r²SCAN predicts that MnCo2Fe [P4/mmm] has a theoretical bandgap of 0.00 eV.
HSE06 gives a two-dimensional (2D) nanosheet of MoSeTe (2L, θ = 0°, Se-over-hollow registry) a theoretical bandgap of 1.11 eV.
GGA-PBE predicts that NiCoAsP [P-3m1] (periodic 2/2 multilayer) has a theoretical bandgap of 0.00 eV.
PBE+D3(BJ) predicts that a sheet of SnS2 (two layers, turned 180°, S over S) has a theoretical bandgap of 1.41 eV.
HSE06 predicts that HgZnSSe [R3m] has a theoretical bandgap of 1.24 eV.
r²SCAN predicts that a two-dimensional (2D) nanosheet of WSTe has a theoretical bandgap of 1.48 eV.
RPBE+D3 gives a two-dimensional (2D) nanosheet of AlInCdS4 (180°-twisted bilayer, S-on-S stacking) a theoretical bandgap of 1.04 eV.
optB88-vdW gives MoTaS4 [P-6m2] a theoretical bandgap of 0.00 eV.
GGA-PBEsol gives La2Te2BrCl [P2_1/c] (periodic 2/2 multilayer) a theoretical bandgap of 0.63 eV.
PBE+D3(BJ) predicts that a two-dimensional (2D) nanosheet of VAsBr (180°-twisted bilayer, As-on-V stacking) has a theoretical bandgap of 0.00 eV.
LDA predicts that Zr3Hf3C2N2 [R-3] (periodic 2/2 multilayer) has a theoretical bandgap of 0.00 eV.
LDA gives a two-dimensional (2D) nanosheet of indium monosulfide (InS) (180°-twisted bilayer, S-on-In stacking) a theoretical bandgap of 1.24 eV.
PBE0@PBE gives a two-dimensional (2D) nanosheet of BiSnSbS4 (parallel-stacked bilayer, S on top of Sb) a theoretical bandgap of 1.51 eV.
PBE+D3(BJ) predicts that a two-dimensional (2D) nanosheet of AsSbSe2Te (2L, parallel orientation, Se eclipsing Se) has a theoretical bandgap of 0.46 eV.
As measured, In0.5Ga0.5P (alloy) has a band gap of 1.99 eV (13 K, direct). GLLB-SC gives GaInP2 [Pmc2_1] (periodic 1/1 multilayer) a theoretical bandgap of 1.65 eV.
In experiments on La2O3 (P-3m1), the band gap is 6.0 eV (approximate). GGA-PBE predicts that hexagonal lanthanum oxide [P-3m1] has a theoretical bandgap of 3.84 eV.
r²SCAN gives a sheet of InGaSSe (two layers, parallel, Se over S) a theoretical bandgap of 1.74 eV.
rev-vdW-DF2 gives a two-dimensional (2D) nanosheet of molybdenum ditelluride (MoTe2) (2L, θ = 180°, Te-over-hollow registry) a theoretical bandgap of 1.08 eV.
PBE+D3(BJ) gives ReMoS2Te2 [Cm] a theoretical bandgap of 0.00 eV.
rVV10 predicts that LaPd2GaSb [P4/nmm] (1 + 1 superlattice) has a theoretical bandgap of 0.00 eV.
GGA-PBE predicts that Li2BrCl [R-3m] (2 + 2 superlattice) has a theoretical bandgap of 5.00 eV.
GLLB-SC predicts that SnZrSSe3 [P3m1] (periodic 1/1 multilayer) has a theoretical bandgap of 1.07 eV.
LDA predicts that AlGaInAs2Sb [Pmn2_1] (periodic 2/2 multilayer) has a theoretical bandgap of 0.00 eV.
GGA-PBE predicts that TiAg4S4 [I-42m] has a theoretical bandgap of 1.30 eV.
GGA-PBE gives HfNbZrCN2 [P4/mmm] (periodic 1/1 multilayer) a theoretical bandgap of 0.00 eV.
GGA-PBE gives TaNb3N4 [Pmm2] a theoretical bandgap of 0.00 eV.
HSE06@PBE gives NbTaY2O8 [P-4m2] (periodic 2/2 multilayer) a theoretical bandgap of 3.90 eV.
PBEsol0 gives CsVBr3 [P63/mmc] (remark: not the ground state) a theoretical bandgap of 3.96 eV.
rev-vdW-DF2 gives MoWSe2Te2 [P3m1] a theoretical bandgap of 0.70 eV.
LAK gives BiSnNi2 [P-3m1] (periodic 2/2 multilayer) a theoretical bandgap of 0.00 eV.
GGA-PBEsol gives AlScN2 [I4_1/amd] a theoretical bandgap of 0.84 eV.
HSE06 gives a two-dimensional (2D) nanosheet of Y2Te2Se a theoretical bandgap of 1.40 eV.